First-principles data

Crystal  Symmetry  System  Theory  Result  expt.
1T-SnSe2  P-3m1  sheet, 2 layers  r2SCAN+rVV10  E$_{vac}$ − E$_{CBM}$ 5.4 eV  SnSe2 (P-3m1): electron affinity 5.18 eV (n-type)
Li3AgCl3Br  I4mm  (100) surface, 7.8 Å film  HSE03  ionization potential 6.8 eV  -
9R-zinc monosulfide  R3m  (11$\bar{2}$0) facet, 5.8 Å film  DFT (r2SCAN)  ionization potential 6.4 eV  ZnS (phase not stated): ionisation energy 7.6 eV
CaZn2P2  P-3m1  neutral Ca-on-Zn antisite, 30-atom cell, from the pure elements  DFT (PBEsol)  energy of formation -0.1 eV  -
Mg3CuO4  Pm-3m  Au substituting for Mg, 1 in 12  DFT (r2SCAN)  unit-cell parameter a 4.244 Å; average distance from the dopant site to its 6 nearest neighbors 2.255 Å; volume change per atom 3.684 %  -
trigonal In$_{2}$Ga$_{2}$S$_{3}$Se  P3m1  neutral Ga-on-In antisite defect (Ga$_\text{In}$) (next to 1 In and 3 Se), under +1.5% of biaxial strain in the (0001) plane, 32-atom cell, from the pure elements  SevenNet-0+D3(BJ) (machine-learned potential)  energy of formation -0.3 eV  -
orthorhombic SnSiGe$_{2}$  Pmm2  -  DFT (PBE)  average DOS within approximately ±0.4 eV of the Fermi level 0.059 states/eV per atom; excess enthalpy over a mechanical mixture of Pmma SnGe and Pmma SiGe 46.00 meV/atom  -
orthorhombic Si$_{6}$C$_{5}$Ge  Pmm2  neutral C-on-Si antisite defect (C$_\text{Si}$) (site 2 of 4), 48-atom cell, from the pure elements  DFT (r2SCAN)  energy of formation 2.6 eV  -